First-principles data

formula; system; method; remark; ¹¹⁵In quadrupolar coupling constant C_Q [MHz]
amorphous InZnO_x (In/Zn = 5/1); "In atom (bonded to 5 O; to 6 O without the defect; 2.48 Å from the defect) at an O vacancy holding two H (charge +2; as one H on metal and a hydroxyl; the missing O was bonded to 2 In and 1 Zn; nearest metals Zn at 1.8 Å, In at 2.2 Å, In at 2.5 Å, In at 3.4 Å and In at 3.4 Å)"; HSE06 on r²SCAN geometries; "such values missed their lab check, which had only other elements; a learned potential made the glass"; -273
amorphous InZnO_x (In/Zn = 2/1); In atom (bonded to 6 O at 2.03 to 2.61 Å), defect-free, quenched sample 8; LAK on r²SCAN geometries; "such values missed their lab check, which had only other elements; a learned potential made the glass"; -281